Calculated properties

Formula; Space group; System; Method; Remark; Result
cubic SnSc6GeN; F-43m; -; PBEsol; -; "DOS near EF (about ±0.4 eV) 1.020 states/eV per atom; mixing energy relative to Sc6Sn2N and Sc6Ge2N in the Fm-3m structure 9.431 meV/atom"
monoclinic RhIrLa6O14; C2/m; -; PBEsol+SOC; doubtful; "DOS near EF (about ±0.4 eV) 0.548 states/eV per atom; largest single-site spin moment (m_max) 0.028 μ_B; mixing energy relative to La3IrO7 and La3RhO7 in the Cmcm structure -0.850 meV/atom"
tetragonal Pt6CrHf; P4/mmm; point defect Nb_{Hf}, 1 out of 4; PBEsol; -; "DOS near EF (about ±0.4 eV) 0.842 states/eV per atom; electron spin polarization in an energy window around EF 55.28 %; total spin moment ms of the cell 12.14 μ_B; largest single-site spin moment (m_max) 3.067 μ_B"
tetragonal AlNb2Zr; P4/mmm; -; HSE06; -; DOS near EF (about ±0.4 eV) 0.726 states/eV per atom
tetragonal Ir2TaZr; P4/mmm; -; HSE12s; -; DOS near EF (about ±0.4 eV) 0.559 states/eV per atom
BaYSb; I4/mmm; -; M11-L; -; DOS near EF (about ±0.4 eV) 1.363 states/eV per atom
tetragonal InCuPd2; P4/mmm; point defect Li_{Cu}, 1 out of 8; HSE12s; -; DOS near EF (about ±0.4 eV) 0.212 states/eV per atom
ScAl2Si; I-4m2; -; PBEsol; -; DOS near EF (about ±0.4 eV) 0.363 states/eV per atom
Hf4S4Se3Te; P3m1; Cl substituting for S (site 1 of 4), 1 in 12; rVV10; -; DOS near EF (about ±0.4 eV) 0.290 states/eV per atom
monoclinic Ni2Pt4Fe3; C2/m; -; PBEsol; -; "DOS near EF (about ±0.4 eV) 0.976 states/eV per atom; electron spin polarization in an energy window around EF -27.97 %; largest single-site spin moment (m_max) 2.975 μ_B"
monoclinic SnSi3; Pm; point defect Bi_{Sn} (site 3 of 3), 1 out of 6; WC; -; DOS near EF (about ±0.4 eV) 0.202 states/eV per atom
tetragonal CuSr2Ba2; P4/mmm; -; r2SCAN; -; DOS near EF (about ±0.4 eV) 1.054 states/eV per atom
hexagonal Co6FeGe; P-6m2; -; SOGGA11; -; "DOS near EF (about ±0.4 eV) 1.463 states/eV per atom; electron spin polarization in an energy window around EF -22.95 %; largest single-site spin moment (m_max) 2.213 μ_B"
Ca2Pt3PdAl4; P-4m2; neutral Pt vacancy (4-fold site), 40-atom cell; HSE06; -; DOS near EF (about ±0.4 eV) 0.381 states/eV per atom
Mo3TaS4Se4; -; point defect N_{S} (site 2 of 4) in a sheet, 1 out of 12; HSE06; -; DOS near EF (about ±0.4 eV) 0.142 states/eV per atom
triclinic IrPd3Ca6Sr4; P1; -; r2SCAN+D3(BJ)+SOC; -; DOS near EF (about ±0.4 eV) 0.483 states/eV per atom
hexagonal CoW; P63/mmc; -; PBEsol; -; DOS near EF (about ±0.4 eV) 0.924 states/eV per atom
tetragonal Zn2Pd9W; P4/mmm; point defect Pt_{Pd} (site 2 of 4), 1 out of 36; r2SCAN; -; DOS near EF (about ±0.4 eV) 0.632 states/eV per atom
trigonal Pt5S4Se3Te3; P3m1; point defect Te_{S}^0 (site 3 of 4), 45-atom simulation cell; HSE06+D3(BJ); -; DOS near EF (about ±0.4 eV) 0.164 states/eV per atom
tetragonal Zn4SrSi3; P4/mmm; -; HSE06; -; DOS near EF (about ±0.4 eV) 0.172 states/eV per atom
tetragonal Y8Ca; I4/mmm; point defect C_{i}^0, 27-atom simulation cell; PBEsol; -; DOS near EF (about ±0.4 eV) 1.509 states/eV per atom
hexagonal RuSc6TeSe; P-6; -; PBEsol; -; "DOS near EF (about ±0.4 eV) 0.971 states/eV per atom; mixing energy relative to Sc6RuSe2 and Sc6RuTe2 in the P-62m structure 5.756 meV/atom"
hexagonal BaSi2; P6/mmm; point defect S_{i}^0, 36-atom simulation cell; HSE06; -; DOS near EF (about ±0.4 eV) 0.447 states/eV per atom
rhombohedral Sc8SiAs3Te4; R-3m; point defect As_{Sc}^0 (next to 3 As and 3 Te), 32-atom simulation cell; r2SCAN+SOC; -; DOS near EF (about ±0.4 eV) 0.374 states/eV per atom
orthorhombic BiPd14Pt; Amm2; -; r2SCAN; -; DOS near EF (about ±0.4 eV) 1.448 states/eV per atom
trigonal AlFe8Nb2Ta; P3m1; -; vdW-DF2; -; "DOS near EF (about ±0.4 eV) 1.236 states/eV per atom; electron spin polarization in an energy window around EF -5.32 %; largest single-site spin moment (m_max) 1.441 μ_B"
tetragonal SnCu3; I4/mmm; point defect Va_{Sn}^0, 32-atom simulation cell; HSE06; doubtful; DOS near EF (about ±0.4 eV) 0.176 states/eV per atom
orthorhombic AlPd2; Pnma; -; HSE03; -; DOS near EF (about ±0.4 eV) 0.313 states/eV per atom
Sc4Au2AgGa; R-3m; neutral Ag vacancy, 32-atom cell; rev-vdW-DF2; -; DOS near EF (about ±0.4 eV) 0.954 states/eV per atom
trigonal TiHf2Te6; P-3m1; -; HSE06+D3(BJ); -; DOS near EF (about ±0.4 eV) 0.232 states/eV per atom
trigonal NbSi4C5; P3m1; point defect Li_{i}^0, 70-atom simulation cell; TPSS; -; DOS near EF (about ±0.4 eV) 0.203 states/eV per atom
La2Ir4GeAs3; P-4m2; Sn substituting for Ge, 1 in 4; optB88-vdW; -; DOS near EF (about ±0.4 eV) 0.576 states/eV per atom